baddeleyite (ZrO2), interstitial zirconium (Zr_i), charge -1, spin 1/2, about C1 symmetry, nucleus: Zr with 7 O at 2.14 to 2.31 Å and 1 Zr at 2.67 Å, with the most spin
functional: HSE06 hybrid DFT
remark: hardly checked against measurements for such a metal; much of the isotropic part may be the PAW potential's error; the isotropic part is numerically unsure by about 3 MHz; the orbital term is left out, and may be large; the isotropic part lacks core polarization
isotropic component of the ⁹¹Zr hyperfine tensor: -8.77 MHz